We ran SevenNet-l3i5 (machine-learned potential) on Ga in Cmce (+1.2% biaxial strain in the (100) plane) and found that its energy relative to the unstrained cell is 0.629 meV/atom and its mean in-plane stress, positive in tension is 0.385 GPa.
We ran PET-OMAD-S (machine-learned potential) on SnSi6C3 in Cm (+3.6% shear strain between [100] and [010]) and found that its energy relative to the unstrained cell is 3.080 meV/atom and its shear stress is 1.922 GPa.
When perovskite KZnF3 in Pm-3m (-1% uniaxial strain along [001]) is calculated with PBE+D3, the energy relative to the unstrained cell is 0.377 meV/atom and the uniaxial stress, positive in tension is -0.919 GPa.
We ran EAM (force field) on FePtNi6 in P4/mmm (uniaxial strain ε = +1% along [100]) and found that its energy relative to the unstrained cell is 0.396 meV/atom and its uniaxial stress, positive in tension is 1.157 GPa.
We ran PW91 on tetragonal perovskite BaTiO3 ((100) plane strained biaxially by +2.4%, remaining dimensions unchanged) (remark: doubtful: it includes the strain energy of another functional's geometry) and found that its energy relative to the unstrained cell is -16.46 meV/atom.
We ran PET-MAD-S 1.6 (machine-learned potential) on BaNi2PAs in I4mm ((001)-plane biaxial strain: +1%) and found that its energy relative to the unstrained cell is 1.234 meV/atom and its mean in-plane stress, positive in tension is 1.021 GPa.
We ran optB88-vdW on SrGa2 in P6/mmm (uniaxial strain ε = -3% along [1-100]) (remark: doubtful) and found that its energy relative to the unstrained cell is 8.196 meV/atom.
We ran PET-OMat-S (machine-learned potential) on Sr2MnCoO6 in P4/mmm (+3.6% shear strain between [100] and [001]) and found that its energy relative to the unstrained cell is 4.110 meV/atom and its shear stress is 3.128 GPa.
We ran PET-OMat-S (machine-learned potential) on Ga6As3PSb2 in P1 ((001)-plane biaxial strain: +3%) and found that its energy relative to the unstrained cell is 17.02 meV/atom and its mean in-plane stress, positive in tension is 3.423 GPa.
When LuRu3B2 in P6/mmm ((0001)-plane biaxial strain: -3%) is calculated with PET-OMat-S (machine-learned potential), the energy relative to the unstrained cell is 31.54 meV/atom and the mean in-plane stress, positive in tension is -13.81 GPa.
When a sheet of WHfTe4 (+1% biaxial strain in its plane) is calculated with MACE-MPA-0 (machine-learned potential), the energy relative to the unstrained cell is 1.546 meV/atom and the mean in-plane stress, positive in tension is 0.628 N/m.
When CdZnTe2 in P3m1 ((0001)-plane biaxial strain: +0.5%) is calculated with PET-MAD-S 1.6 (machine-learned potential), the energy relative to the unstrained cell is 0.357 meV/atom and the mean in-plane stress, positive in tension is 0.358 GPa.
We ran DFT-LDA on TiSi2O6 in C222 ((100)-plane biaxial strain: +2.4%) and found that its energy relative to the unstrained cell is 8.645 meV/atom and its mean in-plane stress, positive in tension is 3.920 GPa.
When Si2GeSn in Pmm2 (uniaxial strain ε = +2% along [001]) is calculated with DFT (PBEsol), the energy relative to the unstrained cell is 2.568 meV/atom and the uniaxial stress, positive in tension is 1.755 GPa.
We ran DFT (PBEsol) on Pb2HfTiO6 in Pmm2 ((100) plane strained biaxially by +1%, remaining dimensions unchanged) and found that its energy relative to the unstrained cell is 2.006 meV/atom and its mean in-plane stress, positive in tension is 2.752 GPa.
When a sheet of ZrSnS4 (+1.5% in-plane uniaxial strain perpendicular to the shortest lattice vector) is calculated with DFT (PBEsol), the energy relative to the unstrained cell is 1.394 meV/atom and the uniaxial stress, positive in tension is 0.817 N/m.